compound  space group  system  method  remark  result
Al replacing Si near the interface of Si₃N₄ on the polar Al₀.₂₅Ga₀.₇₅N surfaces  -  a-Si₃N₄, 2.6 Å from interface 1 on metal-polar Al₀.₂₅Ga₀.₇₅N(0001), site with 4 N neighbours  hybrid DFT (HSE06)  one site in one model; involves a charge at which the stack's own anions bond to each other; the defect moves or rebonds away from this site; not converged with the cell's size; this method missed its lab check; includes rebonding  ΔQ between the relaxed geometries of charge states +1 and -1 9.7 amu^½ Å
Si(100)-2×1 slab with the dangling bond of every dimer atom saturated by one H  -  reaction Si-H* + BCl3 → Si-Cl* + BHCl2 (ligand's swap with surface hydrogen), in-plane supercell area of 1.18 nm²  transition-state theory on RPBE//r2SCAN+rVV10  not checked against measurements  log10 of the reaction rate per free site (s⁻¹) from the gas phase at 1 Torr and 100 °C -16.0; log10 of the reaction rate per free site (s⁻¹) from the gas phase at 1 Torr and 200 °C -12.4; log10 of the reaction rate per free site (s⁻¹) from the gas phase at 1 Torr and 300 °C -10.0; log10 of the reaction rate per free site (s⁻¹) from the gas phase at 1 Torr and 400 °C -8.2
rutile tin(IV) oxide  -  point defect Pd(Sn), charge -1, spin 1/2, about C2h symmetry, nucleus: Sn with 6 O at 2.05 to 2.09 Å, 3.68 Å from the atom with the most spin, mean of 2 alike  hybrid DFT (HSE06)  rough, as it's sensitive to the k-mesh; the isotropic part lacks core polarization  A(¹¹⁹Sn) principal value (smallest in magnitude) -13.0 MHz; intermediate-magnitude principal component of the tin-119 hyperfine interaction -13.8 MHz; principal ¹¹⁹Sn hyperfine coupling constant of largest magnitude -16.6 MHz
a-In–Ga–Zn–O with cation ratio In:Ga:Zn = 3:1:2  -  Ga atom (neighbours O at 1.82, 1.89, 2.00 and 2.20 Å; H at 1.64 Å; nearest metal In at 3.00 Å; 1.64 Å from the defect) at an O vacancy with one H 2.0 Å away (charge -1; as H on metal; the missing O was bonded to 3 In; the metals nearest to the vacant site are In at 1.7 Å, In at 1.7 Å, In at 2.2 Å, Ga at 3.6 Å and Ga at 3.6 Å)  DFT (r2SCAN)  not checked against measurements; a learned potential made the glass; metals trap two of the electrons, and in HSE06 such forms are almost never as stable as charge +1; without the cell's charged background, about 0.2 eV higher per unit of positive charge; with the core hole its sign may differ  initial-state ΔBE(Ga 1s) vs. the Ga mean in the defect-free film -0.04 eV; Ga 1s BE shift (initial state only, same atom, defective minus pristine) 0.02 eV
the product complex of the gas-phase ligand exchange Rh(hfac)(CO)2 + SiH2I2 → RhI(CO)2 + SiH2IOC(CF3)(CHC(CF3)(O))  -  singlet; hfac: hexafluoroacetylacetonate  PW6B95-D3(BJ)//ωB97X-D3(BJ)  not checked against measurements  ΔH_298 with respect to the isolated reactants -51.2 kJ/mol
H₂O₂ adsorbed on the MeCp-precovered Ir(111) surface (1.9 MeCp/nm²)  -  in-plane cell area 1.61 nm²  rev-vdW-DF2  -  sum of net atomic Bader charges over the adsorbate -0.08 e; ΔΦ (after minus before adsorption) 0.13 eV; highest harmonic wavenumber of the adsorbate 3312 cm-1
non-crystalline Ga₂O₃  -  Ga atom (bonded to 4 O at 1.83 to 1.91 Å) (the lower in coupling of 2 such), pristine, quenched model 5  LAK on r2SCAN geometries  such values missed their lab check; a learned potential made the glass  gallium-71 quadrupolar coupling C_Q -28.3 MHz
cubic boron nitride  #216  point defect Mn(B), charge -1, spin 5/2, about Td symmetry, nucleus: N with 3 B at 1.50 Å and 1 Mn at 1.86 Å, 1.86 Å from the atom with the most spin, mean of 4 alike  DD-PBE0 on HSE06 geometries  -  isotropic part of the nitrogen-14 hyperfine tensor -0.62 MHz; axial part b of the ¹⁴N hyperfine interaction (A∥ = a_iso + 2b) 0.77 MHz; e²Qq/h (¹⁴N) -2.72 MHz; Voronoi spin population of the atom 0.091 electrons